Calculated properties

When SiMe3(NMe2) adsorbed on bare anatase TiO2(101) (not dissociated, surface concentration 0.86E14 cm-2) is calculated with r2SCAN+rVV10, the shortest bond from adsorbate N to surface Ti is 2.39 Å, the largest change in Si-N bond length on adsorption is 0.088 Å, the largest change in C-N bond length on adsorption is 0.036 Å and the largest change in Si-C bond length on adsorption is -0.011 Å.
When an N atom (in C3H8N; bonded to 2 C, and to Si of the surface) of the adsorbed product of the step Hf(NEtMe)4 → Hf(NEtMe)3* + NEtMe* on bare Si(100) in the p(2×2) buckled-dimer reconstruction (adsorbate coverage of 0.85 per nm²) is calculated with r2SCAN+rVV10 (remark: the product may have lower forms), the bond length N-C is 1.45 Å, the bond length N-Si (to the surface) is 1.74 Å and the height above the adsorbate-free surface's top heavy atom is 1.4 Å.
When clean Si0.5Ge0.5(100)-p(2×2) with buckled dimers and adsorbed AlCl3 (molecular adsorbate, areal density 0.82 nm⁻²) is calculated with ωB97M-V//r2SCAN+rVV10 (remark: the same calculation in r2SCAN+rVV10 missed its lab check; one random arrangement of the alloy; counts from the monomer, though the vapour can be largely dimers), the adsorption energy (negative if bound) is -2.17 eV.
When the transition state of the gas-phase ligand exchange Pt(acac)2 + Zn(C2H5)2 → Pt(C2H5)(acac) + Zn(C2H5)(acac) (singlet path; acac: acetylacetonate) is calculated with ωB97X-D3(BJ), the Zn-O distance (forming bond) is 2.25 Å and the Zn-O Mayer bond order (forming bond) is 0.13.
When a Ga atom (bonded to 4 O; 3.78 Å from the defect) at an O vacancy (charge +2; the missing O was bonded to 1 Ga and 2 Zn; nearest metals Zn at 1.9 Å, Ga at 2.4 Å, Zn at 2.5 Å, Ga at 2.8 Å and Zn at 3.6 Å) in a-InGaZnO (In:Ga:Zn = 1:3:6) is calculated with r2SCAN meta-GGA (remark: not checked against measurements; a learned potential made the glass; without the cell's charged background, about 0.2 eV higher per unit of positive charge; with the core hole its sign may differ), the initial-state Ga 1s binding-energy shift (relative to its element's mean in the defect-free film) is 0.12 eV and the initial-state Ga 1s binding-energy shift (relative to the same atom without the defect) is -0.15 eV.
When a Cl atom (in Cl3Hf; bonded to Hf, and to Co of the surface) of the adsorbed product of the step HfCl4 → HfCl3* + Cl* on clean Co(0001) (adsorbate coverage of 1.19 per nm²) is calculated with RPBE ΔSCF on r2SCAN+rVV10 geometries (remark: not checked against measurements; the product may have lower forms), the core-level Cl 2p3/2 binding-energy shift (relative to Cl bonded to Hf in gaseous HfCl4, after adding the adsorbate-free surface's work function) is -2.36 eV.
We ran r2SCAN + spin-orbit coupling + a Boltzmann size-effect model on CsCl-type TiRe (Fuchs–Sondheimer p = 0, no grain-boundary scattering, averaged over orientations) (remark: not checked against measurements; its bulk resistivity comes from a calculation that missed its lab check) and found that its thin-film resistivity at 295 K (5 nm thick) is 13.1 μΩ cm, its thin-film resistivity at 295 K (10 nm thick) is 10.0 μΩ cm, its thin-film resistivity at 295 K (20 nm thick) is 8.39 μΩ cm and its thin-film resistivity at 295 K (50 nm thick) is 7.43 μΩ cm.
When gaseous Pd(allyl)(OH) (name: (allyl)(hydroxo)palladium) is calculated with ωB97M-V without VV10//ωB97X-D3(BJ) (remark: not checked against measurements), the mean static electronic polarizability is 11.1 Å³.
We ran r2SCAN ΔSCF on HSE06 geometries on an O atom (bonded to 1 Al at 1.80 Å, 1 Ga at 1.87 Å and 1 In at 2.20 Å; 0.2 Å into the amorphous Al2O3 from the interface) in a stack of amorphous Al2O3 on amorphous In3GaZn2O8 (remark: atoms' shifts narrowly missed their lab check; one small model of the interface; includes this model's interface dipole) and found that its core-level O 1s binding-energy shift (relative to the mean line inside the amorphous In3GaZn2O8) is 0.81 eV.
When a Zn atom (neighbours O at 1.95, 1.96, 2.04 and 2.25 Å; nearest metal Zn at 2.64 Å; 1.75 Å from the defect) at an O vacancy (charge +1; the missing O was bonded to 2 In and 1 Zn; nearest metals Zn at 1.8 Å, In at 2.2 Å, In at 2.3 Å, Zn at 3.2 Å and Zn at 3.3 Å) in amorphous In-Zn mixed oxide with a molar In-to-Zn ratio of 1:3 is calculated with r2SCAN meta-GGA (remark: a learned potential made the glass; it may ionize in a larger cell; this form is never the stable one in HSE06), the net s spin on the atom (in its PAW sphere) is 0.003 electrons, the net p spin on the atom (in its PAW sphere) is 0.007 electrons and the net d spin on the atom (in its PAW sphere) is 0.013 electrons.
When gaseous HfHF2⁻ (singlet, anion of: difluorohydridohafnium) is calculated with ωB97M-V//ωB97X-D3(BJ), the electronic energy of the triplet relative to the singlet is 0.58 eV.
We ran r2SCAN on r2SCAN+rVV10 geometries on an N atom (in C8H19HfN2; bonded to 2 C and Hf) of the adsorbed product of the step O-Hf(NEt2)3* → O-Hf(NEt2)(NEtCHMe)* + HNEt2 (earlier: Hf(NEt2)4 binds at O-H and loses NEt2 as HNEt2) on silanol-terminated SiO$_2$ (α-cristobalite, (101) face) with 4.9 single ≡Si–OH sites per nm² (adsorbate coverage of 0.61 per nm²) (remark: the product may have lower forms) and found that its Bader charge of N (ground state) is -1.29 e, its Bader charge of N (with the core hole, counting its charge) is -1.18 e and its adsorbate's gain of Bader electrons with the core hole (which overstates the charge transfer) is 0.15.